First-principles data

| Compound | Space group | Case | Functional | Remark | Unrelaxed cleavage energy (total for both faces) [J/m^2] | Peak cohesive stress in unrelaxed cleavage, approximated by the stress at r2SCAN's peak-stress opening [GPa] |
|---|---|---|---|---|---|---|
| Bi | R-3m | cleavage on the (10-11) plane, A7 structure, cut between atomic planes 2.01 Å apart | r2SCAN+rVV10 on r2SCAN geometries | not checked against measurements | 1.489 | 7.51 |